According to DFT-HSE06, B on Ga's site next to Ca on Ga's site in wurtzite GaN (P63mc) (charge 0, spin 1/2, about Cs symmetry, nucleus: B with 3 N at 1.45 to 1.54 Å, part of the defect, 2.9 Å from the atom with the most spin) (remark: in a test radical the isotropic part was over 25% off the all-electron value) has an isotropic component of the boron-11 hyperfine interaction of -0.10 MHz and a b(¹¹B) (A∥ = a + 2b) of 0.62 MHz.